the reaction Ta(CH3)2* + H* → Ta(CH3)* + CH4* on N-terminated ε-TaN(10-11); harmonic transition-state theory on optB88-vdW//rev-vdW-DF2 (remark: the same calculation in rev-vdW-DF2 missed its lab check on barriers; the saddle is only one stage's, and another may be higher; DFT didn't follow the whole path); log10 of the forward rate coefficient in s⁻¹ per surface site at 200 °C, for unit coverages of the reactants -6.0; log10 of the forward rate coefficient in s⁻¹ per surface site at 300 °C, for unit coverages of the reactants -2.5; log10 of the forward rate coefficient in s⁻¹ per surface site at 400 °C, for unit coverages of the reactants -0.1; log10(k$_{rev}$/s⁻¹) at 300 °C, per site at unit coverages 4.4
surface reaction CH$_3$C(C)CH$_3$(ads) → CH$_3$C(C)CH$_2$(ads) + H(ads) on the Mo/N-terminated (001) plane of β-Mo$_2$N; rev-vdW-DF2; breaking C-H bond distance at the TS 1.48 Å; rigid-slab imaginary frequency at the first-order saddle point, given as a positive number 847 cm^-1; net adsorbate charge at the transition state from Bader analysis -1.11 e; zero-point vibrational energy correction to the forward reaction barrier -0.12 eV
amorphous InGaZnO$_4$ cooled from the melt at 3 K/ps, H atom (of a hydroxyl; nearest O at 0.963 and 2.81 Å; its O has Ga at 1.98 Å (which has 5 O), Ga at 2.04 Å (5 O), Zn at 2.40 Å (5 O)) at interstitial H (charge -1; as a hydroxyl; nearest metals Ga at 2.6 Å, Ga at 2.6 Å, Zn at 3.1 Å, Zn at 3.1 Å and Zn at 3.2 Å); HSE06 on r2SCAN geometries (remark: such values missed their lab check, which had only other elements; a learned potential made the glass; metals trap two of the electrons, and in HSE06 such forms are almost never as stable as charge +1; includes a lasting rearrangement of the glass); ²H C_Q 0.313 MHz; quadrupole asymmetry parameter η 0.03
single Na atom on free-standing graphene with a single C vacancy (biaxial tension, 2%), relaxed adsorption geometry; r2SCAN+rVV10 (remark: this method missed its lab check); absolute out-of-plane displacement from the sheet mid-plane 1.92 Å
the aqueous cleavage of the Si-N bond of Si(NH2)3-NHBH2 (a cluster model of SiBN) by water (helped by H3PO4), 3 further explicit waters, etchant at 1 mol/L; LC-ωPBE-D3(BJ)/SMD//B3LYP-D4 (remark: this method missed its lab check); ΔG$_{RC}$ relative to isolated reactants (T = 25 °C) -16.8 kJ/mol; ΔG of the product complex vs. separated reactants (25 °C) -102.9 kJ/mol
reaction MoCp2Cl2* + O* → Mo(cyclo[CCHCHCHCH])CpCl2* + OH* on Mo(110); harmonic transition-state theory on r2SCAN+rVV10//rev-vdW-DF2 (remark: the same calculation in rev-vdW-DF2 missed its lab check on barriers; the path may rise further; the barrier may be far too high, as the path may not begin at the reactant's lowest pose; only an estimate, as no saddle converged; further bonds break past the saddle); log10 of the forward rate coefficient in s⁻¹ per surface site at 200 °C, for unit coverages of the reactants 4.7; log10 of the forward rate coefficient in s⁻¹ per surface site at 300 °C, for unit coverages of the reactants 6.1; log10 of the forward rate coefficient in s⁻¹ per surface site at 400 °C, for unit coverages of the reactants 7.1; log10(k$_{rev}$/s⁻¹) at 300 °C, per site at unit coverages -18.7
clean (0001) surface of hexagonal La$_2$O$_3$, Mo atom (in ClMoO2; bonded to 2 O and Cl, and to 2 O of the surface) of the adsorbed product of the step MoO2Cl2 → MoO2Cl* + Cl*, coverage 0.83 × 10¹⁴ cm⁻²; r2SCAN on r2SCAN+rVV10 geometries (remark: the product may have lower forms; a little less sure, as it converged slowly); final-state partial charge on Mo from Bader analysis, including the charge of the core hole 2.30 e; number of electrons gained by the adsorbate on core-hole formation from Bader analysis, which overestimates the charge transfer 0.56
(0001) face of bare cobalt, ordered monolayer of the alkyne C6H10 (R-C≡CH → RCC* + ½ H2, R = butyl), Γ = 4.76 molecules nm⁻², 1/cell; BEEF-vdW on rev-vdW-DF2 geometries (remark: not checked against measurements; uncertain by about 0.2 μB); Δμ$_{spin}$ of the ferromagnetic slab (coated − uncoated) -1.2 μB per molecule
amorphous In-Ga-Zn-O (In:Ga:Zn = 1:3:2), In atom (bonded to 6 O at 2.11 to 2.41 Å), defect-free quenched configuration #5; HSE06 on r2SCAN geometries (remark: such values missed their lab check, which had only other elements; a learned potential made the glass); quadrupole coupling constant C_Q of ¹¹⁵In 225 MHz
In-Zn-O in the amorphous phase (In:Zn at. ratio 1:3), O atom (bonded to 2 In and 2 Zn; 3.41 Å from the defect) at an O vacancy holding two H (charge +2; as one H on metal and a hydroxyl; the missing O was bonded to 2 In and 2 Zn; nearest metals Zn at 1.8 Å, Zn at 2.3 Å, In at 2.5 Å, In at 2.6 Å and Zn at 2.8 Å); HSE06 on r2SCAN geometries (remark: such values missed their lab check; a learned potential made the glass); oxygen-17 quadrupolar coupling C_Q 2.17 MHz
the gas-phase dissociation AlMe(NH3) → Al(NH3) + CH3; r2SCAN-D4//ωB97X-D3(BJ) (remark: not checked against measurements; a structure keeps a stray imaginary mode); D_0 2.73 eV
gas-phase dissociation GeMe3(vinyl) → GeMe2(vinyl) + CH3; B2GP-PLYP-D3(BJ)//ωB97X-D3(BJ) (remark: not checked against measurements); D_0 3.34 eV
F-43m GaAs host with zinc incorporated at 3.7% of the gallium lattice positions (8.1×10²⁰ cm⁻³), neutral dopants in a periodic supercell, undoped r2SCAN lattice parameters, without SOC; TASK on r2SCAN geometries (remark: the same calculation in HSE06 missed its lab check); calculated energy gap change of the dopant-free host with an equal number of holes in a homogeneous neutralizing background 0.009 eV; optical bandgap increase of the undoped host with as many holes in a homogeneous neutralizing background 0.473 eV; optical mass of the pristine host at the same hole density with compensating jellium 0.406 m_0; unscreened plasma frequency ħω_p (undoped host, same hole density, compensating jellium) 1.66 eV
isolated slab with 5 metal-atom layers built from bulk ferroelectric Pca21 HfO$_2$ in the (111) orientation, polar c direction, ε$_∥$ = +1.5% (biaxial), both faces bare; r2SCAN+rVV10 (remark: not checked against measurements); E$_{rel}$ of the parent bulk at equal strain (ref. unstrained bulk m-phase, P21/c) 63.2 meV per cation; vacuum level on the side the polarization points toward minus that on the opposite side -1.82 eV
gaseous PHF2, name: difluorophosphine; binary-encounter-Bethe (BEB) theory on Hartree-Fock orbitals with an ωB97M-V threshold (remark: not checked against measurements); total electron-impact ionization cross section at 100 eV 4.96 Å²; total electron-impact ionization cross section at 200 eV 4.33 Å²; total electron-impact ionization cross section at 500 eV 2.76 Å²; total electron-impact ionization cross section at 1000 eV 1.73 Å²
Sr-doped polar orthorhombic ZrO$_2$ (Pca2₁) with Sr on 3.12% of cation sites and charge-compensating vacancies on 1.56% of O sites, polar-phase (111) in-plane lattice, ε$_∥$ = 0%, this phase in its lowest-energy epitaxial orientation, single quasirandom Zr$_{31}$SrO$_{63}$ supercell; DFT (LDA) (remark: not checked against measurements); pseudocubic short-axis length 5.022 Å; intermediate-length cell edge in the pseudocubic setting 5.053 Å; longest cell edge in the pseudocubic setting 5.222 Å
H transfer from HCOOH* to Me-amd* to form HMe-amd* and HCOO* on Cu(111), HMe-amd: N,N'-dimethylacetamidine, Me-amd: N,N'-dimethylacetamidinate; harmonic transition-state theory on rev-vdW-DF2 (remark: this method missed its lab check on barriers); log10 of the forward rate coefficient in s⁻¹ per surface site at 200 °C, for unit coverages of the reactants 12.3; log10 of the forward rate coefficient in s⁻¹ per surface site at 300 °C, for unit coverages of the reactants 12.2; log10 of the forward rate coefficient in s⁻¹ per surface site at 400 °C, for unit coverages of the reactants 12.0; log10(k$_{rev}$/s⁻¹) at 300 °C, per site at unit coverages 9.3
an isolated pair of neutral Na and Os atoms, lowest electronic state found, classical scattering by the repulsive part of the potential, by centre-of-mass energy; scalar-relativistic LDA (remark: not checked against measurements); diffusion cross section at 100 eV 3.56 Å²; diffusion cross section at 300 eV 2.15 Å²; diffusion cross section at 1000 eV 1.11 Å²; diffusion cross section at 3000 eV 0.558 Å²
Ge(110) slab with H atoms on the remaining surface sites, band of the S-H stretch of SH bonded to Ge (one mode per cell) at the reacting site after the step H2S(g) → SH* + H* (at two bonded surface atoms (bare Ge and bare Ge)), in-plane cell area of 1.4 nm²; rev-vdW-DF2 (remark: not checked against measurements; the product may have lower forms); infrared intensity I$_⊥$ (per cell, field perpendicular to the surface plane) 0.2 km/mol
gaseous SnMe2I, name: iododimethyltin; binary-encounter-Bethe (BEB) theory on Hartree-Fock orbitals with an ωB97M-V threshold (remark: not checked against measurements); maximum total electron-impact ionization cross section 15.5 Å²; electron ionization (EI) cross-section peak energy 59 eV
bare NiAl (110) substrate, Cl atom (in CH3Cl2Si; bonded to Si; one of 2 alike) of reacted SiMeCl3 (split into CH3Cl2Si (on Ni) and Cl (on Al and Ni)), coverage 1.08 × 10¹⁴ cm⁻²; PBEsol ΔSCF on r2SCAN+rVV10 geometries (remark: its lab check passed, but had no case like this; other products may be lower); BE(Cl 2p3/2) relative to the Fermi edge with single-line experimental calibration 199.19 eV
the reaction CCHCHCHC* → CHCHC* + CHC* on Ru(0001); r2SCAN+rVV10//rev-vdW-DF2 (remark: the same calculation in rev-vdW-DF2 missed its lab check); barrier height from the adsorbed reactant to the transition state 1.73 eV
TiN(111) with a complete O monolayer at the would-be N positions and 1/3 ML of H bound to O, C atom (in C5H14AlO; bonded to 3 H and Al; one of 2 alike) of reacted AlMe2(OiPr) (turned into C5H14AlO (with H from the slab, on O)), coverage 1.08 × 10¹⁴ cm⁻²; r2SCAN ΔSCF on r2SCAN+rVV10 geometries (remark: not checked against measurements; an idealized termination; other products may be lower; the hole is probably overscreened in this small cell); C 1s CLS (reference: C bonded to 3 H and Al in gas-phase Al(CH3)2(OiPr), work function φ of the adsorbate-free surface added) -1.63 eV; final-state (screening) part of the C 1s shift (relative to C bonded to 3 H and Al in gaseous AlMe2(OiPr), after adding the adsorbate-free surface's work function) -1.27 eV
tetragonal Ag$_2$Si$_2$Sr in #139; DFT-r2SCAN (remark: not checked against measurements); open-sheet share of the Fermi surface area 100 %
gas-phase reaction Sb(OEt)3 → Sb(OH)(OEt)2 + C2H4; CCSD(T)//PBE0-D3(BJ) (remark: not checked against measurements); enthalpy change of the reaction at 298 K 51.2 kJ/mol
gas-phase dissociative electron attachment e⁻ + InMe3(PMe3) → InMe2(PMe3) + CH3⁻; ωB97M-V//ωB97X-D3(BJ) (remark: not checked against measurements); thermodynamic threshold energy at 0 K 2.78 eV
H-covered Si(001)-(2×1) with rebonded SB step edges, apart from the reacting sites, reaction Si2H6(g) → SiH3* + SiH3* (dissociative adsorption) at the two atoms of the upper terrace's last dimer (bare Si and bare Si), A = 4.73 nm² per surface cell; transition-state theory on r2SCAN+rVV10 (remark: this method missed its lab check on barriers); log10 k (s⁻¹) for barrier crossing from the adsorbed state, 800 °C 10.3
methylated amorphous SiO$_2$ as a model for SiOCH, with 2.8 Si–CH$_3$ nm⁻² and 1.4 OH nm⁻², reaction O-H* + SiMe3Cl → O-SiMe3* + HCl (SiMe3Cl = chlorotrimethylsilane), A = 1.45 nm² per cell; optB88-vdW//r2SCAN+rVV10 (remark: r2SCAN+rVV10 missed its lab check on barriers; one patch of a glass that a learned potential made; the slab may have a lower form); activation barrier from the adsorbed state 1.37 eV; saddle-point energy relative to the isolated reactants 0.58 eV
isolated neutral Cr–Tc atom pair, pair energy minus the sum of the isolated-atom energies, lowest state found; scalar-relativistic r2SCAN (remark: not checked against measurements); interatomic potential energy U(r) at r = 0.6 Å 956.7 eV; interatomic potential energy U(r) at r = 0.7 Å 525.9 eV; interatomic potential energy U(r) at r = 0.8 Å 290.4 eV
substitutional Cl on the O site in amorphous In-Ga-O (In:Ga = 1:1), at an O site with original Ga–O bond lengths of 1.85, 1.88 and 2.04 Å; DD-PBE0 (remark: a learned potential made the glass; not checked against measurements; one site in one model; the ion has left its site, so it's more like an interstitial near a neutral vacancy; includes a lasting rearrangement of the glass); (-/+) thermodynamic transition level below the conduction band edge -0.51 eV
wurtzite GaN in #186, interstitial Ti atom ($\mathrm{Ti_{i}}$), charge +1, spin 3/2, about C3v symmetry, nucleus: N with 4 Ga at 1.92 to 2.05 Å and 1 Ti at 2.18 Å, 2.18 Å from the atom with the most spin, mean of 3 alike; DD-PBE0 on HSE06 geometries (remark: the ground state is unsure); ¹⁴N Fermi contact hyperfine constant 2.52 MHz; ¹⁴N anisotropic hyperfine constant b (A∥ = a + 2b) -0.91 MHz; ¹⁴N quadrupole coupling constant e²qQ/h 0.22 MHz; net spin within the atom's Voronoi cell 0.131 electrons
Ni-terminated δ-Ni2Si(001) with a flat, clean surface, cut with its top layer 0.64 Å above the next (Si) layer, primitive surface cell; r2SCAN + Boltzmann transport (remark: this method missed its lab check on pure metals); surface diffuseness 1 − p (0 = fully specular) 0.178; excess resistivity × film thickness per surface, thick-film limit, mean over current directions 3.24 μΩ cm nm; thickness-normalized surface resistivity contribution, Δρ·t per surface, thick film, [010] current direction 3.82 μΩ cm nm; thickness-normalized surface resistivity contribution, Δρ·t per surface, thick film, [100] current direction 2.65 μΩ cm nm; unrelaxed 1 − p, with p the Fuchs specularity parameter (0 for specular reflection) 0.166; Δρ·d per surface, thick-film limit, p = 0 18.21 μΩ cm nm